## hydroxylated α-cristobalite SiO$_{2}$(101) (single silanols, 4.9 OH/nm²), Si atom (in C4H12NO3Si; bonded to N and 2 C, and to O of the surface) of the adsorbed product of the step O-SiMe2(NMe2)* + O3 → O-SiMe2(NMeCH2-OOOH)* (earlier: SiMe2(NMe2)2 binds at O-H and loses NMe2 as HNMe2), coverage 0.61 per nm²
PBEsol ΔSCF on r2SCAN+rVV10 geometries results
remark: not checked against measurements; the product may have lower forms
core-level Si 2p3/2 binding-energy shift (relative to Si bonded to 2 N and 2 C in gaseous SiMe2(NMe2)2): 1.15 eV

## Ru(0001), with a quarter layer of O in hcp hollows (2×2), Si atom (bonded to H and 3 N) of intact adsorbed SiH(NMe2)3, coverage 0.99 per nm²
r2SCAN ΔSCF on r2SCAN+rVV10 geometries results
remark: not checked against measurements; at best metastable, as a reacted form is lower
core-level Si 2p3/2 binding-energy shift (relative to Si bonded to H and 3 N in gaseous SiH(NMe2)3, after adding the adsorbate-free surface's work function): 0.45 eV
initial-state part of the Si 2p3/2 shift (relative to Si bonded to H and 3 N in gaseous SiH(NMe2)3, after adding the adsorbate-free surface's work function): 2.83 eV
final-state (screening) part of the Si 2p3/2 shift (relative to Si bonded to H and 3 N in gaseous SiH(NMe2)3, after adding the adsorbate-free surface's work function): -2.38 eV

## NH$_{2}$- and H-passivated Si(100)-2×1 (one of each per dimer, NH$_{2}$ lining one side of the row and H the other), Si atom (bonded to H and 3 Cl, and to N of the surface) of intact adsorbed SiHCl3, coverage 0.85 per nm²
PBEsol ΔSCF on r2SCAN+rVV10 geometries results
remark: not checked against measurements
core-level Si 2p3/2 binding-energy shift (relative to Si bonded to H and 3 Cl in gaseous SiHCl3): -2.93 eV

## amorphous Al$_{2}$O$_{3}$ with 7.2 OH groups/nm², Si atom (bonded to 4 I, and to O of the surface) of intact adsorbed SiI4, coverage 0.90 per nm²
r2SCAN ΔSCF on r2SCAN+rVV10 geometries results
remark: not checked against measurements; one small patch, and a learned potential made the glass; the surface is metastable, as it has a lower form; at best metastable, as a reacted form is lower
core-level Si 2p3/2 binding-energy shift (relative to Si bonded to 4 I in gaseous SiI4): -1.69 eV
initial-state part of the Si 2p3/2 shift (relative to Si bonded to 4 I in gaseous SiI4): -0.88 eV
final-state (screening) part of the Si 2p3/2 shift (relative to Si bonded to 4 I in gaseous SiI4): -0.81 eV

## hydroxylated (001) face of monoclinic-phase HfO$_{2}$ bearing 7.6 bridging OH groups per square nanometer, Si atom (in C3H9Si; bonded to 3 C, and to O of the surface) of the adsorbed product of the step O-H* + SiMe3(NMe2) → O-SiMe3* + HNMe2, coverage 0.95 per nm²
r2SCAN ΔSCF on r2SCAN+rVV10 geometries results
remark: not checked against measurements; the product may have lower forms
core-level Si 2p3/2 binding-energy shift (relative to Si bonded to N and 3 C in gaseous SiMe3(NMe2)): -0.26 eV
initial-state part of the Si 2p3/2 shift (relative to Si bonded to N and 3 C in gaseous SiMe3(NMe2)): 0.66 eV
final-state (screening) part of the Si 2p3/2 shift (relative to Si bonded to N and 3 C in gaseous SiMe3(NMe2)): -0.92 eV

## Mo(110) with half a monolayer of O adsorbed at three-fold hollows in a (2×1) pattern, Si atom (in C6H15O3Si; bonded to 3 O, and to O of the surface) of reacted Si(OEt)4 (split into C6H15O3Si (on Mo and O) and C2H5O (on Mo)), coverage 0.89 per nm²
RPBE ΔSCF on r2SCAN+rVV10 geometries results
remark: not checked against measurements; other products may be lower
core-level Si 2p3/2 binding-energy shift (relative to Si bonded to 4 O in gaseous Si(OEt)4, after adding the adsorbate-free surface's work function): 0.06 eV